Simulation summary

HISS gives F replacing N complexed with As replacing N (F_{N}–As_{N}) in wurtzite GaN (spin state with total moment 1 μB for defect charge +1 and 0 μB for defect charge 0) (remark: one charge is never the lowest (negative U); from an extrapolated curve; such barriers missed their lab check, and real ones can be far lower) a classical barrier for hole capture at charge state 0 (configuration-coordinate diagram) of 0.59 eV.
DD-r²SCAN predicts that an O vacancy complexed with Al replacing Ga (V_{O}–Al_{Ga}) in β-Ga2O3 (3 Ga around the O site (mean 1.91 Å) and 6 O around the Ga site (mean 2.00 Å), M = 1 μ_B for charge +1, 0 μ_B for charge 0, charge 0 in its metastable form) (remark: one charge is never the lowest (negative U); the pair isn't bound at some charges; one vibration describes it poorly; the host also self-traps holes; such barriers missed their lab check, and real ones can be far lower) has a classical barrier for hole capture at charge state 0 (configuration-coordinate diagram) of 0.61 eV and a Marcus barrier for hole capture in charge state 0 of 0.55 eV.
HISS gives C replacing O complexed with As replacing Si (C_{O}–As_{Si}) in quartz (SiO2) (space group #154) (spin state with total moment 1 μB for defect charge 0 and 0 μB for defect charge -1) (remark: it has rearranged away from the named sites; such barriers missed their lab check, and real ones can be far lower) an E_b,n (classical, CC diagram, q = 0 before capture) of 0.54 eV and a Marcus barrier for electron capture in charge state 0 of 0.53 eV.
HSE06 gives C on Si's site next to Mg on Si's site in 4H-SiC (space group P63mc) (on the hexagonal site of Si and the quasi-cubic site of Si, net spin 3 μB at charge +1 and 2 μB at charge 0) (remark: the spin is unsure; the carrier changes its orbital on the way; such barriers missed their lab check, and real ones can be far lower) a classical barrier for hole capture at charge state 0 (configuration-coordinate diagram) of 0.00 eV and a Marcus barrier for hole capture in charge state 0 of 0.00 eV.
HISS gives Sr on Hf's site in HfO2 (space group Pca21) (net spin 2 μB at charge +2 and 1 μB at charge +1, in a metastable form at charge +1) (remark: the same atoms are lower as another defect; such barriers missed their lab check, and real ones can be far lower) a classical barrier for hole capture at charge state +1 (configuration-coordinate diagram) of 0.02 eV and a Marcus barrier for hole capture in charge state +1 of 0.02 eV.
r2SCAN predicts that interstitial H in theta-Al2O3 (space group C2/m) (net spin 1 μB at charge 0 and 0 μB at charge -1) (remark: one charge is never the lowest (negative U); from an extrapolated curve; such barriers missed their lab check, and real ones can be far lower) has an E_b,n (classical, CC diagram, q = 0 before capture) of 0.01 eV and a classical barrier for hole capture at charge state -1 (configuration-coordinate diagram) of 0.06 eV.
HISS predicts that a F interstitial complexed with Hf replacing In (F_{i}–Hf_{In}) in InGaZnO4 (space group #10) (ordered-cation cell, In site, coordination number 6 (O), d_avg = 2.19 Å, M = 0 μB (q = +2), M = 1 μB (q = +1)) (remark: the same atoms are lower as another defect; a lower electronic state was found; from an extrapolated curve; such barriers missed their lab check, and real ones can be far lower) has an E_b,n (classical, CC diagram, q = +2 before capture) of 0.08 eV, a Marcus barrier for electron capture in charge state +2 of 0.00 eV and a Marcus barrier for hole capture in charge state +1 of 0.54 eV.